First-principles data

CuAl (space group Pnma)
functional: GGA-PBEsol
remark: without LO-TO splitting
highest-frequency Γ mode without LO–TO splitting: 357 cm⁻¹

TaRuNiCu (space group Pmmm), at the lattice parameters of TaRuPtCu
functional: LDA (VWN)
electronic DOS in a window of about ±0.2 eV centered on the Fermi energy: 0.238 states/eV per atom
largest local spin magnetic moment μ_spin: 0.000 μ_B

BeCd4S4Se (space group R3m)
functional: r²SCAN
ρ_calc: 4.637 g cm⁻³
mean distance to the closest neighbouring atom: 2.423 Å
a: 4.041 Å
lattice parameter c: 50.59 Å
⟨d_NN⟩ (Cd site, 4-fold coordination): 2.543 Å

SnSi5 (space group I-4m2)
functional: r²SCAN
a: 3.971 Å
lattice parameter c: 16.94 Å
ρ_calc: 3.223 g cm⁻³
mean distance to the closest neighbouring atom: 2.408 Å
minimum first-shell distance around Si: 2.378 Å
distance from silicon to the furthest atom in its first coordination sphere: 2.549 Å

Zn3HfTi2N6 (space group C2/m)
functional: GGA-PBEsol
remark: without LO-TO splitting
highest-frequency Γ mode without LO–TO splitting: 665 cm⁻¹

La2RuLi3 (space group R-3m)
functional: r²SCAN
ρ × λ parallel to the c axis: 18.24 10⁻¹⁶ Ω m²

NbAl (space group P213), at the lattice parameters of NbSn
functional: HSE06
calculated bandgap energy: 0.0 eV

Ga2NAs (space group P-4m2), +3% shear strain between [110] and [001]
functional: GGA-PBEsol
remark: without LO-TO splitting
highest-frequency Γ mode without LO–TO splitting: 506 cm⁻¹

Ti5Co (space group P4/mmm)
functional: PET-OMat-S (machine-learned potential)
ΔH_f: -0.1 eV/atom

Ru4GeSi (space group P4/mmm), on the lattice of Pt4GeSi
functional: r²SCAN
mean distance to the closest neighbouring atom: 2.470 Å
⟨d_NN⟩ (Ru site, 4-fold coordination): 2.508 Å

ZrV2B6 (space group P6/mmm), on the lattice of NbV2B6
functional: GGA-PBEsol
electronic DOS in a window of about ±0.2 eV centered on the Fermi energy: 0.341 states/eV per atom

HfReSi (space group P-62m)
functional: TPSS
atomic volume: 16 Å³/atom

TaPt2 (space group I4/mmm)
functional: PBEsol+SOC
electronic DOS in a window of about ±0.2 eV centered on the Fermi energy: 0.440 states/eV per atom
mean Fermi velocity ⟨v_F⟩: 4.734 10⁵ m/s

FePt4Ni4 (space group I4/mmm)
functional: BEEF-vdW
remark: doubtful: it includes the strain energy of another functional's geometry
ΔH_f: -0.1 eV/atom

CuMg2GaS4 (space group I-4)
functional: PET-OMAD-S (machine-learned potential)
elastic stiffness c44: 35.34 GPa
polycrystalline Poisson's ratio ν (Hill average): 0.342
aggregate compressional wave velocity V_P: 5.638 km/s
aggregate shear-wave velocity V_S: 2.766 km/s
Debye temperature derived from elastic moduli: 339.0 K

TaNi6Cd (space group P4/mmm)
functional: r²SCAN
lowest optical-branch frequency at the BZ center (negative for an imaginary mode): 111.3 cm⁻¹

ordered ZnPSe2.5S0.5 (space group P1)
functional: r2SCAN+D3(BJ)
remark: doubtful
reciprocal of the direction-averaged inverse hole effective mass: 0.635 m_0

CsSnFBr2 (space group P21/m), under 6 GPa pressure
functional: HSE03+SOC
calculated lowest direct bandgap: 3.472 eV

Y2C3N6 (space group C2/m), biaxial ε_∥ = -1.2%, (001) plane
functional: GGA-PBEsol
atomic volume: 12 Å³/atom

Zr2Si (space group I4/mcm), +1.6% biaxial strain in the (001) plane
functional: r²SCAN
lowest optical-branch frequency at the BZ center (negative for an imaginary mode): 145.9 cm⁻¹

tantalum disulfide (space group R-3m), uniaxially strained by -0.8% along [1-100]
functional: rVV10
lowest optical-branch frequency at the BZ center (negative for an imaginary mode): 205.3 cm⁻¹

Lu2NS (space group P63/mmc)
functional: r²SCAN
ρ(300 K): 33 μΩ·cm

SrAl2C2 (space group P-3m1), +2.4% biaxial strain in (0001), no Poisson relaxation
functional: PET-OMat-S (machine-learned potential)
E_strain: 13.62 meV/atom
average in-plane stress (tensile positive): 5.952 GPa

ordered CdS0.2Se0.8 (space group I4/mmm)
functional: MACE-MPA-0 (machine-learned potential)
remark: without LO-TO splitting
highest-frequency Γ mode without LO–TO splitting: 210 cm⁻¹